{"formula": "orthorhombic Ti4NiC2", "sg": "Cmcm", "case": "Al_Ni, site fraction 1/6", "xc": "HSE06 hybrid DFT", "density of electronic states g(E) within roughly 0.4 eV on either side of the Fermi level [states/eV per atom]": 0.390}
{"formula": "Ca2Pd2Si", "sg": "Fdd2", "xc": "SG4", "density of electronic states g(E) within roughly 0.4 eV on either side of the Fermi level [states/eV per atom]": 0.411}
{"formula": "tetragonal Ba3MgAg2", "sg": "P4/mmm", "xc": "r2SCAN meta-GGA", "density of electronic states g(E) within roughly 0.4 eV on either side of the Fermi level [states/eV per atom]": 0.868}
{"formula": "tetragonal Y5Bi4Te", "sg": "I4/m", "case": "neutral Y_Bi, 30-site supercell", "xc": "DFT-LDA", "density of electronic states g(E) within roughly 0.4 eV on either side of the Fermi level [states/eV per atom]": 0.485}